{"compound": "the aqueous reaction H3PO4 + Zn(OH)(OGa(OH)2(H2O))(H2O)2 → Zn(OH)(OP(O)(OH)2)(H2O)2 + Ga(OH)3(H2O)", "system": "undissociated molecules at 1 mol/L in pure water, no explicit solvent", "method": "r2SCAN-D4/SMD//B3LYP-D4", "remark": "checked against only a few measurements", "Gibbs free energy of reaction at 25 °C [kJ mol⁻¹]": -1.4}
{"compound": "reaction SiF(OH)2(CH3) + HF → CH4 + SiF2(OH)2 in aqueous solution", "system": "1 molar in pure water, molecules treated as undissociated, explicit solvent omitted", "method": "ωB97M-V/C-PCM//B3LYP-D4", "remark": "checked against only a few measurements", "Gibbs free energy of reaction at 25 °C [kJ mol⁻¹]": -128.7}
{"compound": "the aqueous reaction NH2OH + Al(OH)2(NHAl(OH)2(H2O))(H2O) → Al(OH)2(ONH2)(H2O) + Al(OH)2(NH2)(H2O)", "system": "undissociated molecules at 1 mol/L in pure water, no explicit solvent", "method": "ωB97M-V/C-PCM//B3LYP-D4", "remark": "checked against only a few measurements", "Gibbs free energy of reaction at 25 °C [kJ mol⁻¹]": -57.5}
{"compound": "the aqueous reaction H2O2 + Y(OH)2(OY(OH)2(H2O))(H2O) → Y(OH)2(OOH)(H2O) + Y(OH)3(H2O)", "system": "undissociated molecules at 1 mol/L in pure water, no explicit solvent", "method": "LC-ωPBE-D3(BJ)/SMD//B3LYP-D4", "remark": "checked against only a few measurements", "Gibbs free energy of reaction at 25 °C [kJ mol⁻¹]": 34.1}